Simulation summary

NaBaAgSnTe$_{3}$S (space group P1)
functional: SCAN
remark: doubtful: it includes the strain energy of another functional's geometry
energy of mixing from NaBaAgSnS4 and NaBaAgSnTe4 in the I-4 structure: 12.96 meV/atom

NaBaAgSnTeS3 (space group P1)
functional: HISS
remark: doubtful: it includes the strain energy of another functional's geometry
energy of mixing from NaBaAgSnS4 and NaBaAgSnTe4 in the I-4 structure: 18.91 meV/atom